DFT results

| formula | case | functional | remark | Ru 3d5/2 core-level binding energy relative to EF (calibrated against one experimental peak) [eV] |
|---|---|---|---|---|
| bare RuAl(110) | surface Ru atom (bonded to 6 Al and 4 Ru, and to O and Ru of the adsorbate; 0.1 Å below the adsorbate-free surface's top heavy atom; one of 2 alike) beside reacted RuO4 (split into O2Ru (on Al and Ru) and 2 × O (on Al and Ru)), coverage 1.00 per nm² | PBEsol ΔSCF on r2SCAN+rVV10 geometries | its lab check passed, but had no case like this; its calibration, in a metal, may not carry over; other products may be lower | 279.01 |